CoNi2Pt (space group P2/m), on the lattice of CoNi2Cu
functional: DFT (LDA)
DOS within ~0.2 eV of E_F: 1.328 states/eV per atom
mean Fermi speed: 2.764 10⁵ m/s
spin polarization near the Fermi level: -55.62 %
maximum local spin moment: 1.429 Bohr magnetons

CsCu₄Se₃ (space group P4/mmm), at the lattice parameters of CsAu₄Se₃
functional: DFT (LDA)
average nearest-neighbor distance ⟨d_NN⟩: 2.631 angstrom
average Cu-site bond length (8 nearest neighbors): 2.712 angstrom

MnCoPd (space group P3m1)
functional: DFT-PBE
net spin moment: 1.8 μ_B/atom

In₄Ga₃As₇ (space group R3m), ε_biax = -1% in the (0001) plane
functional: SevenNet-l3i5+D3(BJ) (machine-learned potential)
V/N: 26 Å³/atom

Sc₂AlN₃ (space group P3̄m1)
functional: PET-OMat-S (machine-learned potential)
bulk modulus B: 208 GPa

Se (space group P3₂21), 4 GPa
functional: DFT-PBEsol
lattice parameter a: 3.812 angstrom
c lattice constant: 5.156 angstrom
theoretical density: 6.064 g cm⁻³
average nearest-neighbor distance ⟨d_NN⟩: 2.466 angstrom
d_min(Se–any atom): 2.466 angstrom
lab value: Se (phase not stated) at ambient pressure: density 4.81 g/cm³ (printed as specific gravity)

Ge₇Si₅ (space group P3m1), ε_biax = -1.5% in the (101̄0) plane
functional: GFN1-xTB (tight binding)
energy relative to the unstrained structure: 4.753 meV per atom
mean biaxial stress (tension positive): -2.176 GPa

ScBa₂TaO₆ (space group P4/mmm), P4/mmm atomic arrangement with 67% mixed pairs
functional: DFT-PBEsol
V/N: 14 Å³/atom

SnWO5 (space group I4mm)
functional: DFT-PBEsol
remark: doubtful: it includes the strain energy of another functional's geometry
enthalpy of formation: -1.7 eV/atom

Ga₂Al₂P₃As (space group Pm), +1.2% uniaxial deformation along [100]
functional: DFT-PBEsol
V/N: 21 Å³/atom

VW₂Ge₃Si₃ (space group Cm)
functional: DFT-PBEsol
DOS within ~0.2 eV of E_F: 0.329 states/eV per atom

B2NSb (space group R3m)
functional: DFT-PBE
V/N: 12 Å³/atom

BaPbTi2O6 (space group P4/mmm)
functional: DFT (r2SCAN)
remark: doubtful
hole effective mass (harmonic mean over directions): 1.096 mₑ

Sn₂GeSi (space group Pmm2), ε_biax = -0.75% in the (001) plane
functional: PBEsol+SOC
computed VBM–CBM gap: 0.0 eV

Cu₄SnSiO₈ (space group P2/m), ε_biax = +1.5% in the (001) plane
functional: DFT-PBE
DOS within ~0.4 eV of E_F: 0.550 states/eV per atom
energy relative to the unstrained structure: 3.073 meV per atom
mean biaxial stress (tension positive): 3.109 GPa

In4GaAlN6 (space group Cm)
functional: PET-OMAD-S (machine-learned potential)
enthalpy of formation: -0.3 eV/atom

SiGe (space group Pmm2), +0.8% biaxial strain in the (001) plane
functional: PET-OMat-S (machine-learned potential)
lowest zone-centre optic mode frequency (negative when imaginary): 97.96 cm⁻¹

Pb₃ZrTi₂O₉ (space group Pmm2)
functional: SevenNet-0+D3(BJ) (machine-learned potential)
V/N: 14 Å³/atom

WMoSe₄, atomically thin sheet
functional: PBE+SOC
hole effective mass (harmonic mean over directions): 0.476 mₑ

Sc₂GaAlO₆ (space group R3)
functional: DFT-PBE
theoretical density: 4.462 g cm⁻³
average nearest-neighbor distance ⟨d_NN⟩: 1.952 angstrom
lattice parameter a: 5.163 angstrom
c lattice constant: 13.67 angstrom
average Sc-site bond length (6 nearest neighbors): 2.131 angstrom

rocksalt NiO
functional: rSCAN
remark: doubtful
DOS within ~0.2 eV of E_F: 0.831 states/eV per atom
mean Fermi speed: 4.484 10⁵ m/s

Bi₂RuFeO₆ (space group P4/mmm)
functional: DFT-PBEsol
net spin moment: 0.5 μ_B/atom

Sn₂SSe (space group Pmn2₁), ε_biax = -2% in the (010) plane
functional: GLLB-SC
computed VBM–CBM gap: 0.7 eV

ZrGe (space group Fm3̄m)
functional: PET-MAD-S 1.6 (machine-learned potential)
remark: without LO-TO splitting
highest Γ-point phonon frequency: 246 cm⁻¹

TiSiO4 (space group P-3m1), at 8 GPa
functional: DFT (r2SCAN)
hole effective mass (harmonic mean over directions): 1.113 mₑ

GaScInN₃ (space group Imm2)
functional: DFT-PBEsol
remark: without LO-TO splitting
highest Γ-point phonon frequency: 573 cm⁻¹

Fe₂PtNi (space group Cmmm)
functional: PET-OMat-S (machine-learned potential)
lowest zone-centre optic mode frequency (negative when imaginary): 113.9 cm⁻¹

HfTiO₄ (space group Pc), ε_biax = -1% in the (001) plane
functional: DFT-PBE
energy relative to the unstrained structure: 2.440 meV per atom
mean biaxial stress (tension positive): -3.369 GPa

Ir₃Pb₂Se₂ (space group R3̄m)
functional: DFT (r2SCAN)
enthalpy of formation: -0.1 eV/atom

ScInO₃ (space group R3c), ε_biax = -2% in the (0001) plane
functional: DFT-PBEsol
V/N: 12 Å³/atom

Bi₂Te₃, atomically thin sheet
functional: HSE06@PBE
computed VBM–CBM gap: 1.4 eV

ZrTi₃O₈ (space group P2), 10 GPa
functional: DFT-PBEsol
lattice parameter a: 4.676 angstrom
b-axis length: 5.325 angstrom
c lattice constant: 4.861 angstrom
theoretical density: 4.983 g cm⁻³
average nearest-neighbor distance ⟨d_NN⟩: 1.869 angstrom
distance from zirconium to the closest atom in its first coordination shell: 1.991 angstrom